K2N3I (space group P4/mbm, tetragonal) was studied in DFT (r2SCAN), where its E_form equals -0.76 eV per atom. Ba2ZrPdO6 (space group Fm-3m) was studied in DFT (PBEsol), where its E_form equals -2.47 eV per atom. Ti2Pb (space group Cmcm, orthorhombic) was studied in hybrid DFT (HSE06) (remark: doubtful: it relaxed to a cell whose proportions differ from the given one's by over 8%), where its E_form equals -0.07 eV per atom. GeAs2Te4 (space group R-3m, rhombohedral) was studied in rVV10, where its E_form equals -0.03 eV per atom. Within rev-vdW-DF2, Pt3S2Se4 (space group P-3m1) is found to have an E_form of -0.42 eV per atom. NbTaWMo (space group Pmmm) was studied in rSCAN, where its E_form equals -0.10 eV per atom. Ta2WCN2 (space group Cm, monoclinic) was studied in DFT (PBEsol), where its E_form equals -0.90 eV per atom. In2Ga2S3Se (space group R3m, rhombohedral) was studied in r2SCAN+D3(BJ), where its E_form equals -0.74 eV per atom. SrCaZr2O6 (space group Imm2, orthorhombic) was studied in MACE-MPA-0 (machine-learned potential), where its E_form equals -3.39 eV per atom. Within DFT (PBEsol), CaOsRuO6 (space group P312) (remark: doubtful) is found to have an E_form of -1.54 eV per atom. Within DFT (PBEsol), Pb3Ge2SeTe4 (space group R3m, rhombohedral) is found to have an E_form of -0.28 eV per atom. Within hybrid DFT (HSE06), NbNi2Cu (space group P4/mmm, tetragonal) is found to have an E_form of 0.11 eV per atom.